Calculated properties

crystal  symmetry  method  result
monoclinic KHfO(AsO4)  No. 15  r2SCAN meta-GGA  formation enthalpy -2.48 eV per atom
monoclinic rubidium palladium bromide Rb3PdBr6  No. 14  r2SCAN+rVV10  nearest-neighbour Pd–Br distance 2.49 Å; nearest-neighbour Rb–Br distance 3.24 Å
tetragonal cesium cobalt fluoride Cs2CoF4  No. 139  r2SCAN+U shifted to the HSE06 gap  RI (long-wavelength limit) 1.56; electronic dielectric constant 2.44; index of refraction at 589 nm 1.57; Δn (long-wavelength limit) 0.003; birefringence at 589 nm 0.003; Abbe's number 75
orthorhombic Au6ZnSn2 intermetallic  No. 65  r2SCAN meta-GGA  computed electronic band gap 0.00 eV
tetragonal VPd9Ga2 intermetallic  No. 123  r2SCAN meta-GGA  volume 14.6 Å^3/atom
orthorhombic FeRhPt14 intermetallic  No. 38  r2SCAN meta-GGA  volume 15.1 Å^3/atom
orthorhombic YbFe2Al10 intermetallic  No. 63  r2SCAN meta-GGA  DOS at EF with SOC 0.54 per eV per atom
Ta2Rh3  Fdd2  r2SCAN meta-GGA  plasma frequency ωp 2.34 eV; vF,rms 2.22 ×10⁵ m/s; ρ0 × λ 21.3 ×10⁻¹⁶ Ω m²; minimum plasma energy ħω_p 1.92 eV; maximum plasma frequency 2.55 eV; electrical resistivity times electron mean free path (ρ·λ) for transport along the best axis 17.5 ×10⁻¹⁶ Ω m²